DFT results

Ba$_6$P$_3$ICl$_2$ in C2/m, #12
functional: r2SCAN+rVV10
mean Bader charge (Ba): 1.37 e
mean Bader charge (P): -1.89 e
mean Bader charge (I): -0.81 e
mean Bader charge (Cl): -0.88 e

ordered Ba$_{0.5}$Sr$_{2.5}$As$_2$ in C2/m, #12
functional: r2SCAN with spin–orbit coupling
valence spin splitting: 0.00 meV
valence spin splitting coefficient α: 0.00 eV Å
conduction spin splitting: 0.00 meV
conduction spin splitting coefficient α: 0.00 eV Å

ZnTe in P6$_3$mc, #186
functional: r2SCAN+rVV10
nearest neighbours (Zn–Te): 2.63 Å

Sr$_2$AgAu$_6$Ga in C2/m, #12
functional: r2SCAN meta-GGA
calculated band gap with spin-orbit coupling: 0.00 eV

Ca2PtScO6 in P21/c
functional: r2SCAN meta-GGA
sizes of spin moments (with spin-orbit coupling, Pt): 0.00 μB
net spin moment (with spin-orbit coupling): 0.00 μB per formula unit

HfMoZn4 in F-43m
functional: r2SCAN meta-GGA
calculated band gap with spin-orbit coupling: 0.00 eV

K$_7$BaY$_2$B$_{15}$O$_{30}$ in R32, #155
functional: r2SCAN meta-GGA
mean Bader basin volume (K): 20.8 Å³
mean Bader basin volume (Ba): 26.9 Å³
mean Bader basin volume (Y): 12.9 Å³
mean Bader basin volume (B): 1.6 Å³
mean Bader basin volume (O): 17.4 Å³

C9H10N4S2 in P-1
functional: r2SCAN with spin–orbit coupling
valence spin splitting: 0.00 meV
valence spin splitting coefficient α: 0.00 eV Å
conduction spin splitting: 0.00 meV
conduction spin splitting coefficient α: 0.00 eV Å